* orthorhombic CoF8GaLi2 (space group Cmmm, #65): r2SCAN+U enthalpy of formation -2.77 eV per atom
* monoclinic BiCoO5Pa (space group C2/c, #15): r2SCAN+U closest Co–O contact distance 1.93 Å, closest Pa–O contact distance 2.14 Å, closest Bi–O contact distance 2.25 Å
* rhombohedral Br3RhTe6 (space group R-3c, #167): r2SCAN+rVV10 Br 4p PDOS per atom integrated over occupied states 5.4, bromine 4p band centre (filled states only, valence band top at zero) -2.19 eV
* tetragonal O6RhSb2 (space group P42/mnm, #136): DFT (r2SCAN) ρλ product along the least favorable axis 59.8 ×10⁻¹⁶ Ω m²
* rhombohedral RuS6Ti3 (space group R-3, #148): DFT (r2SCAN) enthalpy of formation -1.39 eV per atom
* Cs2NaVS4 (space group P21/m): r2SCAN+rVV10 ΔE(VB1–VB2) 0.01 eV
* Y4As3P (space group Cmmm): hybrid DFT (HSE06) calculated band gap 0.00 eV
* Ti2VNiIr2Al2 (space group P-4m2): DFT (r2SCAN) mean Bader charge on titanium atoms 1.43 e, mean Bader charge on vanadium atoms 0.58 e, mean Bader charge on nickel atoms -0.62 e, mean Bader charge on iridium atoms -3.21 e, mean Bader charge on aluminum atoms 1.80 e
* monoclinic InPt5 (space group C2/m, #12): DFT (r2SCAN) ħω_p (intraband, unscreened) 5.30 eV, minimum unscreened plasma energy over polarizations 4.11 eV, lowest plasmon energy 23.61 eV, quasi-static Q_LSPR (−ε1/ε2) at 633 nm 0.67, solar energy absorption of an opaque layer 29 %, T_vis of a 10 nm film 23 %
* Ca4MnFe3O10 (space group P21/c): r2SCAN+U calculated band gap 1.36 eV
* monoclinic HHoOS (space group P21/m, #11): DFT (r2SCAN) enthalpy of formation -2.30 eV per atom
* monoclinic PaS6Sn2Tl2 (space group C2/m, #12): r2SCAN+rVV10 mean Bader charge on thallium atoms 0.63 e, mean Bader charge on protactinium atoms 2.28 e, mean Bader charge on tin atoms 1.23 e, mean Bader charge on sulfur atoms -1.00 e
* VMn2Zn (space group P4/mmm): DFT (r2SCAN) mean V Bader volume 12.2 Å3, mean Mn Bader volume 14.3 Å3, mean Zn Bader volume 15.4 Å3
* Zr3Nb2Ga3 (space group P63/mcm): DFT (r2SCAN) ħω_p (intraband, unscreened) 2.55 eV, minimum unscreened plasma energy over polarizations 2.26 eV, lowest plasmon energy 17.30 eV, solar energy absorption of an opaque layer 45 %, T_vis of a 10 nm film 20 %, width of the hyperbolic frequency range 0.00 eV
* orthorhombic MoNi3O10Te2 (space group P212121, #19): r2SCAN+U mean Ni Bader volume 9.1 Å3, mean Mo Bader volume 10.5 Å3, mean Te Bader volume 21.1 Å3, mean O Bader volume 14.2 Å3
* monoclinic C10H16N2O4 (space group P21, #4): r2SCAN+rVV10 mean C Bader volume 9.8 Å3, mean H Bader volume 5.6 Å3, mean O Bader volume 16.3 Å3, mean N Bader volume 8.2 Å3
* Pd7BiP2 (space group I4/mmm): DFT (r2SCAN) absorption cross section per particle volume (C_abs/V) for a small sphere immersed in water, 400 to 700 nm 18 μm²/μm³, absorption cross section per particle volume (C_abs/V) for a small sphere immersed in water, 700 to 1350 nm 5.4 μm²/μm³
* Rb2SmHoTe4 (space group P2/m): hybrid DFT (HSE06) (remark: 4f levels left out) calculated band gap 1.90 eV
* tetragonal Ag2GeMnS4 (space group I-4, #82): DFT (r2SCAN) convex hull distance ΔE_hull 0.0 meV atom⁻¹, crystal binding energy relative to isolated atoms 3.60 eV per atom, volumetric mass density 4.43 g/cm3
* orthorhombic BeCrKS3 (space group Cmcm, #63): r2SCAN shifted to the HSE06 gap calculated absorption onset relative to the band gap 0.10 eV, direct-transition absorption onset at α = 10 × 10⁴ cm⁻¹ 2.52 eV, 589 nm absorption coefficient due to k-conserving transitions 0.00 per μm, ideal PCE at 0.5 μm absorber thickness (direct transitions only) 13.1 %
* hexagonal Ni6P4Sc (space group P-6m2, #187): DFT (r2SCAN) principal EFG component Vzz at the Sc site -1.83 ×10²¹ V/m², EFG asymmetry parameter η at the Sc site 0.00, Sc quadrupolar coupling magnitude 9.71 MHz, highest Sc NQR frequency 2.08 MHz
* monoclinic Ba3F8 (space group Cm, #8): DFT (r2SCAN) mean Bader charge on barium atoms 1.73 e, mean Bader charge on fluorine atoms -0.65 e
* hexagonal BaK6O4 (space group P63mc, #186): DFT (r2SCAN) conduction-band effective mass 0.55 m₀
* monoclinic BF5In2 (space group Cm, #8): r2SCAN+rVV10 mean In Bader volume 24.6 Å3, mean B Bader volume 1.0 Å3, mean F Bader volume 15.8 Å3
* HfZrZn4 (space group F-43m): DFT (r2SCAN) (remark: metallic, and in good metals electrons carry most of the heat) Pugh's ductility index (B/G) 1.58, longitudinal sound velocity vL 4.92 km/s, shear wave velocity 2.88 km/s, mean acoustic wave velocity 3.19 km/s, Debye temperature (ΘD) 375 K, minimum lattice thermal conductivity 0.92 W m-1 K-1
* trigonal AsCdIrO6 (space group P-31c, #163): DFT (r2SCAN) principal EFG component Vzz at the Cd site -2.89 ×10²¹ V/m², EFG asymmetry parameter η at the Cd site 0.00, principal EFG component Vzz at the As site 3.13 ×10²¹ V/m², EFG asymmetry parameter η at the As site 0.00, As quadrupolar coupling magnitude 23.5 MHz, highest As NQR frequency 11.8 MHz
* monoclinic Br4F2K2U (space group C2/m, #12): r2SCAN+U hole effective mass along the b axis 2.5 m₀, hole effective mass mh* at 29° to the [101] axis 4.0 m₀, hole effective mass mh* at 10° to the [10−1] axis 7.7 m₀
* tetragonal IrPd2Zn5 (space group I4/mmm, #139): DFT (r2SCAN) lightness (L*) 81, a* value 0.00, CIELAB yellow-blue coordinate b* 12, C*ab 12
* triclinic Gd4O12Zr3 (space group P-1, #2): DFT (r2SCAN) closest Zr–O contact distance 2.07 Å, closest Gd–O contact distance 2.22 Å
* triclinic C11H12Cl2N2OS (space group P-1, #2): r2SCAN+rVV10 convex hull distance ΔE_hull 251 meV atom⁻¹, crystal binding energy relative to isolated atoms 4.69 eV per atom, volumetric mass density 1.56 g/cm3
* triclinic C6H10N4O (space group P-1, #2): r2SCAN+rVV10 calculated band gap 4.21 eV
* Cs3Y2USe6 (space group C2/m): r2SCAN+rVV10 calculated band gap 0.23 eV